TaAg2KS4 [I-42m] by PET-OMAD-S (machine-learned potential) (remark: doubtful: it relaxed to a cell whose proportions differ from the given one's by over 8%) => lowest Γ-point phonon frequency excluding acoustic modes (imaginary reported as negative) -41.01 cm^-1
Co4TiSc [F-43m] by SevenNet-0 (machine-learned potential) => lowest Γ-point phonon frequency excluding acoustic modes (imaginary reported as negative) 106.1 cm^-1